First-principles data

## BaHgAsH (P4/nmm), -0.5% biaxial strain in the (001) plane
DFT-HSE06 results
remark: doubtful: it relaxed to a cell whose proportions differ from the given one's by over 8%; without LO-TO splitting
maximum zone-center phonon frequency (no LO-TO splitting): 770 cm-1

## InFe$_{2}$Nb (#225)
MACE-MPA-0 (machine-learned potential) results
bulk elastic modulus: 155 GPa

## Li$_{2}$RbH$_{3}$ (#71)
DFT-PBEsol results
minimum optical phonon frequency ω$_{min}$ at the Γ point (imaginary modes negative): 178.4 cm-1

## NaCl-type BaO, uniaxial strain ∥ [001]: +1.6%
SevenNet-0 (machine-learned potential) results
V/N: 22 Å³ per atom

## delta-Al$_{3}$Pd$_{2}$
SCAN results
V/N: 16 Å³ per atom

## Hf$_{3}$SSe$_{2}$Te$_{3}$ (#156), -4.5% (0001) biaxial strain
MN12-SX results
computed band gap: 0.0 eV

## AgTlI2 (I4/mcm), at 2 GPa
DFT-HSE06 results
computed band gap: 1.9 eV

## AgMo$_{7}$ (#123)
DFT-PBEsol results
near-Fermi-level density of states (DOS, window half-width ≈ 0.2 eV): 0.825 states/eV per atom
G$_{VRH}$: 99.36 GPa
E$_{VRH}$: 263.6 GPa
elastic stiffness c11: 367.4 GPa
elastic stiffness c12: 197.5 GPa
elastic stiffness c13: 187.7 GPa

## LuSi$_{2}$TaO$_{8}$ (#82)
DFT-PBEsol results
bulk elastic modulus: 238 GPa

## Ga2AlNP2 (I-4m2), -3.6% biaxial strain in the (001) plane
SCAN0 results
computed band gap: 2.1 eV

## BaCa8As6 (R-3)
DFT-PBEsol results
low-frequency dielectric constant: 16

## InLi$_{2}$Cl$_{3}$ (#71)
BEEF-vdW results
conduction-band effective mass: 0.62 m_0